Calculated properties

PdGeS3 [C2/m], temperature: 300, bands: hse06, carriers: holes, doping: 19 by derived from HSE06 and from r2SCAN's bands fitted to HSE06's (with spin-orbit coupling) -> theoretical band gap with spin-orbit coupling 2.67 eV
rhombohedral NaScS2 [R-3m, No. 166], temperature: 300, bands: hse06, carriers: holes, doping: 19 by derived from HSE06 and from r2SCAN's bands fitted to HSE06's (with spin-orbit coupling) -> theoretical band gap with spin-orbit coupling 2.70 eV
tetragonal CuGaI4 [I-4, No. 82], temperature: 300, bands: hse06, carriers: holes, doping: 19 by derived from HSE06 and from r2SCAN's bands fitted to HSE06's (with spin-orbit coupling) -> theoretical band gap with spin-orbit coupling 2.51 eV
trigonal Ba3Mg4Cd2As6 [P31m, No. 157], temperature: 300, bands: hse06, carriers: electrons, doping: 19 by derived from HSE06 and from r2SCAN's bands fitted to HSE06's (with spin-orbit coupling) -> theoretical band gap with spin-orbit coupling 1.50 eV
3R-zirconium dichloride, temperature: 600, carriers: holes, doping: 20 by r2SCAN's bands with HSE06's correction to the gap (with spin-orbit coupling) -> theoretical band gap with spin-orbit coupling 1.35 eV
trigonal Tl6ZrSi2F18 [P-31m, No. 162] by r²SCAN -> theoretical band gap with spin-orbit coupling 5.10 eV
trigonal thulium oxysulfide (Tm2O2S) [P-3m1, No. 164] by derived from HSE06 and from r2SCAN's bands with HSE06's correction to the gap (with spin-orbit coupling) (remark: 4f levels left out) -> theoretical band gap with spin-orbit coupling 4.08 eV
RbGaSbH [P3m1], temperature: 300, bands: hse06, carriers: electrons, doping: 19 by derived from HSE06 and from r2SCAN's bands fitted to HSE06's (with spin-orbit coupling) -> theoretical band gap with spin-orbit coupling 1.14 eV
half-Heusler ScPtSb [F-43m] by derived from HSE06 and from r2SCAN's bands with HSE06's correction to the gap (with spin-orbit coupling) -> theoretical band gap with spin-orbit coupling 0.79 eV
LaHI2 [P63/mmc], temperature: 300, carriers: holes, doping: 19 by derived from HSE06 and from r2SCAN's bands with HSE06's correction to the gap (with spin-orbit coupling) -> theoretical band gap with spin-orbit coupling 3.89 eV
Ca2P2Se6 [P21/c], gap: HSE06, wavelength: 589, thickness: 500 by HSE06 (with r2SCAN's spin-orbit coupling added) -> theoretical band gap with spin-orbit coupling 3.17 eV, theoretical excess of the least direct gap over the band gap with spin-orbit coupling 0.03 eV
RbSnSiH [P3m1], temperature: 300, bands: hse06, carriers: electrons, doping: 19 by derived from HSE06 and from r2SCAN's bands fitted to HSE06's (with spin-orbit coupling) -> theoretical band gap with spin-orbit coupling 1.47 eV